Calculated properties

MgZn3O4 (Cm), +2.4% biaxial strain in the (100) plane, other dimensions held / DFT-PBEsol / wavenumber of the lowest-lying optical phonon at the Brillouin zone centre (negative if imaginary): 103.9 1/cm